AM05 run on Ge6Si5C3 [Cm], neutral native Ge interstitial (Ge_{i}), calculated in a cell of 28 atoms finished: electronic density of states near the Fermi level (within about 0.4 eV) = 0.138 states/eV per atom
MACE-MPA-0 (machine-learned potential) run on Hf3Zr2ScCoBi2 [Ama2] finished: bulk modulus K = 105 GPa
DFT (LDA) run on KAt [Fm-3m], neutral At vacancy, 32-atom cell (remark: doubtful: the moment doesn't fit the electron count, so bands are partly filled on this k-mesh) finished: calculated maximum gap around the Fermi energy = 2.441 eV, calculated E_LUMO − E_HOMO = 0.000 eV
MACE-MPA-0 (machine-learned potential) run on ScRuCoP2 [I-4m2] finished: E_form = -0.94 eV atom⁻¹
MACE-MPA-0 (machine-learned potential) run on B2 NpAs(110), t_film = 7.3 Å finished: E_surf = 0.92 J/m2
DFT-HSE06 run on V7Co [I4/mmm], (100) surface, 6.2 Å film finished: electronic density of states near the Fermi level (within about 0.2 eV) = 0.803 states/eV per atom
DFT-HSE06 run on Mg8ScPt6 [R-3] finished: calculated energy gap = 0.00 eV
DFT-r2SCAN run on Zr2AlSi2 [P-1] finished: unit-cell edge length a = 5.234 angstrom, lattice parameter b = 5.326 angstrom, c-axis length = 7.253 angstrom